DFT results

We ran r²SCAN+U on Li2FeF4 in I4/mmm and found that its crystal density is 2.79 g/cm³ and its decomposition energy (negative if stable) is 245 meV per atom. When SrGa2GeSiO8 in P21/c is calculated with r²SCAN, the crystal density is 4.06 g/cm³, the decomposition energy (negative if stable) is 4 meV per atom and the cohesive energy (E<sub>coh</sub>) is 5.47 eV per atom. When MgIn<sub>3</sub> in Cmce is calculated with r²SCAN, the crystal density is 6.10 g/cm³, the cohesive energy (E<sub>coh</sub>) is 2.28 eV per atom and the density of states at the Fermi energy is 0.351 per eV per atom. When CuInCr<sub>4</sub>S<sub>8</sub> in F-43m is calculated with r²SCAN, the crystal density is 4.18 g/cm³, the decomposition energy (negative if stable) is -42 meV per atom and the cohesive energy (E<sub>coh</sub>) is 4.11 eV per atom. When GeAs<sub>2</sub>Se<sub>5</sub> in P-42<sub>1</sub>m (spin polarisation off) is calculated with r²SCAN+rVV10, the crystal density is 4.48 g/cm³ and the cohesive energy (E<sub>coh</sub>) is 3.09 eV per atom. When CrSe (hexagonal, P63/mmc) is measured, the density is 6.1 g/cm³ (298 K). We ran r²SCAN on rock salt CrSe in Fm-3m and found that its crystal density is 5.78 g/cm³, its decomposition energy (negative if stable) is 29 meV per atom, its cohesive energy (E<sub>coh</sub>) is 3.70 eV per atom and its density of states at the Fermi energy is 0.39 per eV per atom. We ran r²SCAN on BaZrN2 in P4/nmm and found that its crystal density is 5.83 g/cm³ and its cohesive energy (E<sub>coh</sub>) is 5.86 eV per atom. When Li<sub>4</sub>Ni<sub>3</sub>Mn<sub>3</sub>Nb<sub>2</sub>O<sub>16</sub> in P1 is calculated with r²SCAN+U, the crystal density is 4.63 g/cm³ and the decomposition energy (negative if stable) is 45 meV per atom. We ran r²SCAN+U on CaCu3Ni2W2O12 in Pn-3 and found that its crystal density is 7.25 g/cm³ and its decomposition energy (negative if stable) is 39 meV per atom. When BiRhRuO<sub>6</sub> in Cc is calculated with r²SCAN+rVV10, the crystal density is 8.16 g/cm³, the decomposition energy (negative if stable) is 31 meV per atom, the cohesive energy (E<sub>coh</sub>) is 4.71 eV per atom and the density of states at the Fermi energy is 0.20 per eV per atom. We ran r²SCAN on Ba<sub>2</sub>Sb<sub>2</sub>Te<sub>5</sub> in P2<sub>1</sub>/c and found that its crystal density is 5.57 g/cm³, its decomposition energy (negative if stable) is 19 meV per atom and its cohesive energy (E<sub>coh</sub>) is 3.27 eV per atom. When LaRh in P6<sub>3</sub>/mmc is calculated with r²SCAN, the crystal density is 7.81 g/cm³, the cohesive energy (E<sub>coh</sub>) is 5.36 eV per atom and the density of states at the Fermi energy is 0.424 per eV per atom.